Computed values

- Ni3Si in Pm-3m, Ar trapped at a vacancy of Si, Ar next to 12 Ni: RPBE on rescaled r2SCAN geometries (remark: not checked against measurements; the lowest interstitial has a host atom off its site, which may take a high barrier to reach; in the undisturbed crystal it would dissolve less, bind to vacancies more strongly and perhaps move faster; the small cell strains the interstitial, raising its energy) binding energy E_b between the vacancy and the Ar interstitial (zero-point vibrations omitted, positive if binding is favourable) 5.78 eV, Ar–vacancy binding energy (relative to interstitial Ar, positive for attraction, with r2SCAN ZPE correction) 5.79 eV
- N1 Ta1 in P-62m, no. 189, one Ar atom captured by the Ta monovacancy, the lowest of the inequivalent Ta sites, Ar next to 3 N and 1 Ta: r2SCAN+rVV10 on rescaled r2SCAN geometries (remark: not checked against measurements; the small cell strains the interstitial, raising its energy; includes the vacancy's move to another kind of site) binding energy E_b between the vacancy and the Ar interstitial (zero-point vibrations omitted, positive if binding is favourable) 7.35 eV, Ar–vacancy binding energy (relative to interstitial Ar, positive for attraction, with r2SCAN ZPE correction) 7.38 eV
- Al3 Ti1 in I4/mmm, no. 139, one Ar atom captured by the Ti monovacancy, Ar next to 12 Al: r2SCAN+rVV10 on rescaled r2SCAN geometries (remark: not checked against measurements; the lowest interstitial has a host atom off its site, which may take a high barrier to reach; in the undisturbed crystal it would dissolve less, bind to vacancies much more strongly and perhaps move faster) binding energy E_b between the vacancy and the Ar interstitial (zero-point vibrations omitted, positive if binding is favourable) 3.45 eV, Ar–vacancy binding energy (relative to interstitial Ar, positive for attraction, with r2SCAN ZPE correction) 3.44 eV